First-principles data

In2TiF6 (space group C2/m) | HISS | theoretical E$_{gap}$ 2.30 eV
orthorhombic LiSi$_2$P$_3$ (space group Imm2, orthorhombic), under +2.25% shear between [001] and [100] | r2SCAN | theoretical E$_{gap}$ 0.37 eV
orthorhombic Mg$_3$TaN$_3$ (space group Cmcm, orthorhombic), biaxial ε$_∥$ = +1%, (100) plane | PBEsol (remark: doubtful: the gap is so narrow that the bands may be crossed or inverted) | theoretical E$_{gap}$ 0.03 eV
NbNi2Zn3 (space group P4/mmm) | r²SCAN+rVV10 | theoretical E$_{gap}$ 0.00 eV
rhombohedral Sr$_2$AuAs (space group R3m, rhombohedral) | GW (G0W0@r²SCAN) | theoretical E$_{gap}$ 0.81 eV
cubic perovskite BaMoO$_3$ (space group Pm$\bar{3}$m, cubic), -3% uniaxial deformation along [111], cell otherwise fixed | LDA | theoretical E$_{gap}$ 0.00 eV
monoclinic GaAlB$_2$P$_4$ (space group Pm, monoclinic) | HLE17 | theoretical E$_{gap}$ 1.43 eV
monoclinic LaY$_3$Rh$_4$ (space group Cm, monoclinic) | PBEsol | theoretical E$_{gap}$ 0.00 eV
trigonal Rb$_2$LiIrBr$_6$ (space group P$\bar{3}$m1, trigonal) | RS-DDH | theoretical E$_{gap}$ 4.21 eV
orthorhombic K$_2$PtSe$_2$ (space group Immm, orthorhombic) | HSE06 | theoretical E$_{gap}$ 1.99 eV
rhombohedral Zn$_3$Al$_2$S$_5$Se (space group R3, rhombohedral), biaxial ε$_∥$ = -1.5%, (0001) plane | PBEsol | theoretical E$_{gap}$ 2.41 eV
tetragonal K$_2$AgSbO$_4$ (space group I$\bar{4}$, tetragonal), biaxial ε$_∥$ = +1%, (001) plane | DD-r²SCANH | theoretical E$_{gap}$ 3.88 eV